Simulation summary

1. WMo₂ (space group P3̄m1): PBE density of states within about 0.2 eV of the Fermi energy 0.557 states/eV per atom, avg. Fermi velocity vF 7.469 10⁵ m/s
2. rock-salt NbC (space group Fm-3m), (001) surface, 13.4 Å film: RPBE density of states within about 0.2 eV of the Fermi energy 0.342 states/eV per atom
3. TiVS₂ (space group Pmc2₁), (010)-oriented surface, thickness t = 11.6 Å: PBEsol density of states within about 0.2 eV of the Fermi energy 0.662 states/eV per atom
4. CuSe2 (space group Pa-3), (001) surface, 6.0 Å film: PBEsol density of states within about 0.2 eV of the Fermi energy 0.837 states/eV per atom
5. D022 tantalum trialuminide, (100)-oriented surface, thickness t = 3.9 Å: RPBE density of states within about 0.2 eV of the Fermi energy 1.009 states/eV per atom
6. NbSSe (space group P6₃mc), sheet, number of layers: 1: PBE+D3(BJ) density of states within about 0.2 eV of the Fermi energy 0.906 states/eV per atom
7. B2 AgCd, (110)-oriented surface, thickness t = 9.4 Å: r²SCAN density of states within about 0.2 eV of the Fermi energy 0.311 states/eV per atom
8. ordered W₀.₅Mo₀.₅ (space group Cmmm): PBEsol density of states within about 0.2 eV of the Fermi energy 0.541 states/eV per atom